BiScSe3 (P2_1/m)
functional: r2SCAN+rVV10
average vibrational frequency of the bismuth atoms: 75 cm-1
average vibrational frequency of the scandium atoms: 192 cm-1
average vibrational frequency of the selenium atoms: 131 cm-1

Mg2Ir5AlB2 (P4/mbm), holes
functional: r2SCAN with spin–orbit coupling
remark: The undoped crystal's own electrons and holes change the coefficient by 10 μV/K or more up to 10²¹ per cm³ at 300 K, up to 10²¹ at 600 K and up to 10²¹ at 900 K, and the second set's often at heavier doping and lower temperature too. Those values hang on the overlap, and on giving electrons and holes the same relaxation time. r2SCAN can close a real gap
maximum power factor per unit relaxation time (PF/τ) at 300 K: 1.4 ×10¹⁰ W/(m K² s)
maximum power factor per unit relaxation time (PF/τ) at 600 K: 2.8 ×10¹⁰ W/(m K² s)
maximum power factor per unit relaxation time (PF/τ) at 900 K: 4.7 ×10¹⁰ W/(m K² s)

PbVO3 (P4mm), at 600 K
functional: r2SCAN+U
a-axis phonon thermal conductivity κph: 6.0 W m⁻¹ K⁻¹
lattice thermal conductivity κl in the b direction: 6.0 W m⁻¹ K⁻¹
phonon thermal conductivity parallel to c: 3.5 W m⁻¹ K⁻¹

NaGdO2 (I4_1/amd), T = 300 K
functional: r2SCAN
frequency ω at which the normalized cumulative κL of 100 nm grains reaches 50%: 91 cm-1
frequency ω at which the normalized cumulative κL of 100 nm grains reaches 90%: 303 cm-1

CuScAs2O7 (C2)
functional: r2SCAN
formation energy from the elements: -1.79 eV per atom

BaAg2TiS4 (I222)
functional: r2SCAN with spin–orbit coupling
remark: The undoped crystal's own electrons and holes change the coefficient by 10 μV/K or more up to 10¹⁸ per cm³ at 600 K and up to 10¹⁹ at 900 K, and the second set's often at heavier doping and lower temperature too. Those values hang on the gap, and on giving electrons and holes the same relaxation time. r2SCAN usually makes a gap too narrow. HSE06 gives these bands a gap of 1.25 eV
intrinsic σ/τ at 300 K: 1.9e-05 ×10¹⁸ per Ω m s
intrinsic σ/τ at 600 K: 0.016 ×10¹⁸ per Ω m s
intrinsic σ/τ at 900 K: 0.20 ×10¹⁸ per Ω m s

WMo3Te2S6 (P-6m2), at 300 K
functional: r2SCAN+rVV10
median vg (heat carriers, lowest-κ direction): 1.5 km s⁻¹
median lifetime of the phonons responsible for heat conduction along the hardest heat-flow direction: 180 ps

LiB6C (Amm2)
functional: r2SCAN
remark: signs depend on the cell's orientation
r42: -0.28 pm/V
r23: -0.27 pm/V
r33: 0.19 pm/V
r13: 0.06 pm/V
r51: 0.05 pm/V